DFT results

r2SCAN predicts that HfAl2Ga (space group F222, #22) (remark: doubtful: two programs disagree under PBEsol) has a mixing energy relative to HfGa3 and HfAl3 in the I4/mmm structure of 9.974 meV/atom. LDA gives Hf2Al5Ga (space group C222, #21) (remark: doubtful: it includes the strain energy of another functional's geometry) a mixing energy relative to HfGa3 and HfAl3 in the I4/mmm structure of 1.268 meV/atom.